Computed values

radium lead titanium oxide Ra₂PbTiO₆ (#38) / r2SCAN, without spin-orbit coupling, over all directions / me*: 0.52 m0
NaLu6Sn2N9 (P-31m), carriers: electrons / HSE06 with spin-orbit coupling where it matters, over all directions / me*: 0.38 m0
calcium zirconium tin nitride Ca₉Zr₅Sn₄N₁₈ (#12), carriers: electrons / HSE06 with spin-orbit coupling where it matters, over all directions / me*: 0.43 m0
alpha-PbO (P4/nmm) / r2SCAN+rVV10, without spin-orbit coupling, over all directions / me*: 0.34 m0
BeGaAsTe (Pmn21) / HSE06 with spin-orbit coupling where it matters, over all directions / me*: 0.28 m0
orthorhombic antimony selenide / r2SCAN+rVV10, without spin-orbit coupling, over all directions / me*: 0.40 m0 [expt.: electron mass = 2.2 m_e]
InMg₂N₄P (#31) / r2SCAN, without spin-orbit coupling, over all directions / me*: 0.31 m0
GaGeSe (#164) / HSE06 with spin-orbit coupling where it matters / me*: 0.12 m0
sodium silver aluminum oxide NaAgAl₂O₄ (#4) / r2SCAN+rVV10, without spin-orbit coupling, over all directions / me*: 0.44 m0